Computed values

Task: estimate the r2SCAN result for In<sub>2</sub>MgSr<sub>3</sub> [Cmmm].
Answer: width of the photon-energy range with hyperbolic dispersion 0.00 eV and mean imaginary part of the interband dielectric function from 800 to 2500 nm 15

Task: estimate the r2SCAN result for ZnPd<sub>4</sub>Y<sub>5</sub> [P4/mmm].
Answer: width of the photon-energy range with hyperbolic dispersion 0.00 eV and mean imaginary part of the interband dielectric function from 800 to 2500 nm 20

Task: estimate the r2SCAN result for RhZrSc<sub>2</sub> [Imm2].
Answer: width of the photon-energy range with hyperbolic dispersion 0.00 eV and mean imaginary part of the interband dielectric function from 800 to 2500 nm 35

Task: estimate the r2SCAN result for AuRh<sub>4</sub>Sc<sub>5</sub> [P4/mmm].
Answer: width of the photon-energy range with hyperbolic dispersion 0.00 eV and mean imaginary part of the interband dielectric function from 800 to 2500 nm 39

Q: What does r2SCAN give for Ba2In2Sn5 [P4/mmm]?
A: The width of the photon-energy range with hyperbolic dispersion is 0.00 eV and the mean imaginary part of the interband dielectric function from 800 to 2500 nm is 49.

Q: What does r2SCAN give for Rh<sub>2</sub>Ca<sub>3</sub>As<sub>4</sub> [C2/m]?
A: The width of the photon-energy range with hyperbolic dispersion is 0.02 eV and the mean imaginary part of the interband dielectric function from 800 to 2500 nm is 28.

Task: estimate the r2SCAN result for SnIn<sub>5</sub>Sr<sub>3</sub>Ba<sub>2</sub> [P-6m2].
Answer: width of the photon-energy range with hyperbolic dispersion 0.00 eV and mean imaginary part of the interband dielectric function from 800 to 2500 nm 32

Task: estimate the r2SCAN result for Ga<sub>5</sub>Pd [I4/mcm].
Answer: width of the photon-energy range with hyperbolic dispersion 0.00 eV and mean imaginary part of the interband dielectric function from 800 to 2500 nm 59